DFT results

We ran HISS on La2FeGaC [P4/mmm, no. 123] (at the lattice parameters of Sc2FeGaC) and found that its D(E) averaged from about 0.2 eV below to about 0.2 eV above EF is 0.524 states/eV per atom, its spin polarisation near the Fermi level is 28.39 % and its maximum atom-resolved spin moment is 2.333 Bohr magnetons. When Ba2Pt3CuSn4 [P-4m2] (+4.5% uniaxial strain along [001]) is calculated with HSE06, the D(E) averaged from about 0.2 eV below to about 0.2 eV above EF is 0.437 states/eV per atom and the uniaxial normal stress (compression negative) is 3.227 GPa. When Ca2Ni2Cu [Immm, no. 71] is calculated with SevenNet-l3i5 (machine-learned potential), the enthalpy of formation is -0.16 eV/atom. We ran HSE06+D3(BJ) on C6H4N2O4 [P21/c, no. 14] and found that its theoretical energy band gap is 3.28 eV.